DFT results

Crystal, Case, Method, Remark, Lower limit of log10 of the uptake rate on Ru(0001) over that on SiOCH (150 °C), Upper limit of log10 of the uptake rate on Ru(0001) over that on SiOCH (150 °C)
"bare Ru(0001) vs. methylated a-SiO2 as a SiOCH model (2.8 nm⁻² Si-CH3, 1.4 nm⁻² OH)", "initial uptake of bis(ethylcyclopentadienyl)ruthenium after the inhibitor 1-hexyne (100 Pa; a full layer wherever it stays), precursor at 10 Pa", transition-state theory on optB88-vdW//r²SCAN+rVV10 (no better than guessing on published processes), "r2SCAN+rVV10 missed its lab check on sticking probabilities; first steps on ideal surfaces, not a film's selectivity; one patch of a glass that a learned potential made; the limits are for a further step that takes 1 s or no time; the slab may have a lower form; this approach missed its lab check on selectivity; uptake on Ru(0001) is rough; uptake on SiOCH may be too high", -43.2, -39.5